Simulation summary

Within r2SCAN, TaWMo2N4 [P3m1] (+1% uniaxial strain along [0001]) is found to have a calculated band gap of 0.0 eV.

Within SevenNet-l3i5 (machine-learned potential), Cu<sub>7</sub>InO<sub>4</sub> [P2/m] is found to have a volume of 14 Å³ per atom.